Calculated properties

## W2N (I4_1/amd), freestanding [001]-oriented nanowire, 0.48 nm in diameter,, 12-atom W8N4 repeat unit
RPBE on rescaled r²SCAN geometries results
remark: functionals differ widely on its moments
largest local magnetic moment on any atom: 0.21 Bohr magnetons
lowest site magnetic moment (largest moment taken as positive): -0.21 Bohr magnetons
sum of local magnetic moments per 12-atom cell: 0.00 Bohr magnetons

## Ta2N (P-3m1), free-standing 0.58 nm diameter [2-1-10] nanowire, 6 atoms per repeat, as Ta4N2
PBEsol on rescaled r²SCAN geometries results
largest local magnetic moment on any atom: 0.51 Bohr magnetons
lowest site magnetic moment (largest moment taken as positive): 0.00 Bohr magnetons
sum of local magnetic moments per 6-atom cell: 1.16 Bohr magnetons

## AlTi (P4/mmm), freestanding [110]-oriented nanowire, 1.14 nm in diameter,, 4-atom-cell indexing, 18-atom axial period of stoichiometry Al9Ti9
DFT-r2SCAN results
remark: magnetic here, unlike the bulk, perhaps spuriously; another spin state competes
largest local magnetic moment on any atom: 1.38 Bohr magnetons
lowest site magnetic moment (largest moment taken as positive): -1.36 Bohr magnetons
sum of local magnetic moments per 18-atom cell: 2.99 Bohr magnetons

## HfN (Fm-3m), freestanding [110]-oriented nanowire, 0.6 nm in diameter,, 8-atom Hf4N4 repeat unit
RPBE on rescaled r²SCAN geometries results
largest local magnetic moment on any atom: 0.47 Bohr magnetons
lowest site magnetic moment (largest moment taken as positive): -0.40 Bohr magnetons
sum of local magnetic moments per 8-atom cell: 0.48 Bohr magnetons

## NbAs (I4_1md), substrate-free layer, 1.13 nm thick, parallel to the (112) plane, non-symmetric slab, 10 layers of atoms, niobium-terminated upper face decorated with ordered hydrogen adatoms at an areal density of 3.2 nm⁻²
PBEsol on rescaled r²SCAN geometries results
remark: functionals differ widely on its moments
largest local magnetic moment on any atom: 0.00 Bohr magnetons

## Mo3Si (Pm-3n), freestanding [111]-oriented nanowire, 0.59 nm in diameter,, 16-atom Mo12Si4 repeat unit
PBEsol on rescaled r²SCAN geometries results
remark: functionals differ widely on its moments
largest local magnetic moment on any atom: 0.00 Bohr magnetons

## TiSi2 (Cmcm), freestanding [001]-oriented nanowire, 0.95 nm in diameter,, 18-atom Ti6Si12 repeat unit
DFT-r2SCAN results
remark: magnetic here, unlike the bulk, perhaps spuriously; its moments gain little, and may vanish with more k-points
largest local magnetic moment on any atom: 0.12 Bohr magnetons
lowest site magnetic moment (largest moment taken as positive): -0.12 Bohr magnetons
sum of local magnetic moments per 18-atom cell: 0.00 Bohr magnetons

## ZrSi2 (Cmcm), freestanding [001]-oriented nanowire, 0.93 nm in diameter,, 15-atom Zr5Si10 repeat unit
PBEsol on rescaled r²SCAN geometries results
remark: partly reconstructed from the ideal cut
largest local magnetic moment on any atom: 0.32 Bohr magnetons
lowest site magnetic moment (largest moment taken as positive): -0.01 Bohr magnetons
sum of local magnetic moments per 15-atom cell: 0.37 Bohr magnetons

## NbSi2 (P6_222), freestanding [2-1-10]-oriented nanowire, 1.08 nm in diameter,, 30-atom Nb10Si20 repeat unit
PBEsol on rescaled r²SCAN geometries results
remark: partly reconstructed from the ideal cut; functionals differ widely on its moments; its moments gain little, and may vanish with more k-points
largest local magnetic moment on any atom: 0.00 Bohr magnetons

## AlRu (Pm-3m), brittle cleavage parallel to the (311) crystallographic plane, complementary Ru- and Al-terminated surfaces, initial interplanar distance 0.45 Å at the cleavage plane
DFT-r2SCAN results
remark: r2SCAN probably overstates the clean faces' magnetism
maximum local magnetic moment at large rigid separation: 1.01 Bohr magnetons

## Co (P63/mmc), cleavage through a sheet of Ir on Co sites in the (0001) plane, 4.78 Ir per nm² or 1 per 4 primitive cells of the plane, neutral cell, cut between atomic planes 1.98 Å apart
DFT-PBEsol results
largest local moment μ_max for a cleavage gap opened by 0.25 Å without relaxation: 1.78 Bohr magnetons
largest local moment μ_max for a cleavage gap opened by 0.45 Å without relaxation: 1.79 Bohr magnetons
largest local moment μ_max for a cleavage gap opened by 0.52 Å without relaxation: 1.79 Bohr magnetons
largest local moment μ_max for a cleavage gap opened by 0.65 Å without relaxation: 1.79 Bohr magnetons
largest local moment μ_max for a cleavage gap opened by 0.9 Å without relaxation: 1.79 Bohr magnetons
largest local moment μ_max for a cleavage gap opened by 1.4 Å without relaxation: 1.78 Bohr magnetons

## Ru (P63/mmc), free-standing 1.17 nm thick (10-10) film, 10 atomic layers, both faces Ru-terminated and cut 0.78 Å above the next layer, with 8.7 Cl atoms/nm² adsorbed in an ordered layer on the top face
RPBE on rescaled r²SCAN geometries results
remark: functionals differ widely on its moments
largest local magnetic moment on any atom: 0.26 Bohr magnetons
lowest site magnetic moment (largest moment taken as positive): -0.01 Bohr magnetons
sum of local magnetic moments per 11-atom cell: 0.27 Bohr magnetons

## TiAl3 (I4/mmm), freestanding [100]-oriented nanowire, 1.02 nm in diameter,, D022, Al15Ti5 per repeat unit, i.e. 20 atoms
RPBE on rescaled r²SCAN geometries results
remark: functionals differ widely on its moments
largest local magnetic moment on any atom: 0.60 Bohr magnetons
lowest site magnetic moment (largest moment taken as positive): -0.01 Bohr magnetons
sum of local magnetic moments per 20-atom cell: 1.77 Bohr magnetons

## Ti (P6_3/mmc), substrate-free layer, 1.11 nm thick, parallel to the (10-11) plane, 10 atomic planes, both surfaces ending in Ti 0.37 Å above the adjacent plane as cut
DFT-r2SCAN results
remark: magnetic here, unlike the bulk, perhaps spuriously; functionals differ widely on its moments
largest local magnetic moment on any atom: 1.12 Bohr magnetons
lowest site magnetic moment (largest moment taken as positive): -1.12 Bohr magnetons
sum of local magnetic moments per 10-atom cell: 0.00 Bohr magnetons

## Al3Ru2 (I4/mmm), substrate-free layer, 0.22 nm thick, parallel to the (110) plane, 1-atom-thick layer
PBEsol on rescaled r²SCAN geometries results
largest local magnetic moment on any atom: 0.92 Bohr magnetons
lowest site magnetic moment (largest moment taken as positive): -0.92 Bohr magnetons
sum of local magnetic moments per 5-atom cell: 0.00 Bohr magnetons

## CoSi (P2_13), freestanding [111]-oriented nanowire, 1.32 nm in diameter,, 98-atom Co49Si49 repeat unit
DFT-r2SCAN results
remark: magnetic here, unlike the bulk, perhaps spuriously
largest local magnetic moment on any atom: 1.46 Bohr magnetons
lowest site magnetic moment (largest moment taken as positive): -0.24 Bohr magnetons
sum of local magnetic moments per 98-atom cell: 26.27 Bohr magnetons